First-principles data

WC gives Nb3WAl2C2 in P3m1 a density of states within about 0.2 eV of the Fermi level of 0.374 states/eV per atom. WC predicts that WNbCr2N4 in P3m1 (under biaxial strain of +1.6% in the (0001) plane) has a density of states within about 0.2 eV of the Fermi level of 0.432 states/eV per atom. HSE06 gives Al3CuNi2 in P3m1 (with the lattice vectors of Ni2AgAl3) a density of states within about 0.2 eV of the Fermi level of 0.290 states/eV per atom. r2SCAN gives PbAu2Ag in Cmc2_1 (under biaxial strain of -0.75% in the (100) plane) (remark: doubtful) a density of states within about 0.2 eV of the Fermi level of 0.357 states/eV per atom. LDA predicts that Pt7In in Fm-3m (remark: doubtful) has a density of states within about 0.2 eV of the Fermi level of 1.071 states/eV per atom. HSE06 predicts that HfGeW2Si2 in Amm2 has a density of states within about 0.2 eV of the Fermi level of 0.336 states/eV per atom. mBEEF gives USbAs in P4/nmm a density of states within about 0.2 eV of the Fermi level of 2.271 states/eV per atom, a spin polarisation near the Fermi level of 82.90 % and a largest spin moment on one atom of 1.684 μB. LDA predicts that Al5IrNi2Co2 in P2/m has a density of states within about 0.2 eV of the Fermi level of 0.614 states/eV per atom and a largest spin moment on one atom of 0.000 μB. PBEsol gives Al3Pd2U in P6/mmm (remark: not the ground state) a density of states within about 0.2 eV of the Fermi level of 1.429 states/eV per atom, a spin polarisation near the Fermi level of 70.57 %, a shear modulus (Hill average) of 70.82 GPa, a Young's modulus (Hill average) of 180.5 GPa, an elastic constant C11 of 211.5 GPa and an elastic constant C12 of 89.83 GPa. vdW-DF-cx predicts that Al5NiRu4 in C2/m (+3% uniaxial strain parallel to [010]) has a density of states within about 0.2 eV of the Fermi level of 0.510 states/eV per atom. PBEsol gives Ir3Cr in Pm-3m ([110]–[001] shear strain: +2.25%) a density of states within about 0.2 eV of the Fermi level of 0.709 states/eV per atom, a mean Fermi velocity of 5.753 10⁵ m/s, a spin polarisation near the Fermi level of 39.17 %, a largest spin moment on one atom of 1.502 μB, an energy relative to the unstrained cell of 6.265 meV/atom and a shear stress of 6.647 GPa. PBEsol gives Co5W4Nb in P4/mmm a density of states within about 0.2 eV of the Fermi level of 1.273 states/eV per atom. r2SCAN gives In6K in Pm-3m a density of states within about 0.2 eV of the Fermi level of 0.408 states/eV per atom, an elastic constant C11 of 52.32 GPa, an elastic constant C12 of 5.53 GPa and an elastic constant C44 of -1.89 GPa. PBEsol predicts that GaMn4Ge3 in R3 (under biaxial strain of +3.6% in the (10-10) plane) has a density of states within about 0.2 eV of the Fermi level of 0.696 states/eV per atom, a spin polarisation near the Fermi level of -0.18 %, a largest spin moment on one atom of 2.008 μB, an energy relative to the unstrained cell of 21.60 meV/atom and a mean in-plane stress, positive in tension of 7.874 GPa. PBEsol gives CrNbZrC in P-6m2 a density of states within about 0.2 eV of the Fermi level of 1.054 states/eV per atom, a spin polarisation near the Fermi level of -5.28 % and a largest spin moment on one atom of 0.554 μB. WC predicts that Mg5Zr4 in I4/mmm (+2% biaxial strain in the (110) plane) has a density of states within about 0.2 eV of the Fermi level of 0.731 states/eV per atom.